Within HISS, the (0001) surface plane of Mg-Pd-Sn compound MgPd<sub>4</sub>Sn<sub>2</sub> (space group R-3m) (21.7 Å thick film) is found to have a density of states N(E) averaged over approximately E<sub>F</sub> ± 0.2 eV of 0.342 states/eV per atom.
The (101) surface plane of BaCo<sub>2</sub>N<sub>2</sub> (barium cobalt nitride) (space group I4/mcm) (10.0 Å thick film) was studied in WC, where its density of states N(E) averaged over approximately E<sub>F</sub> ± 0.2 eV equals 0.498 states/eV per atom.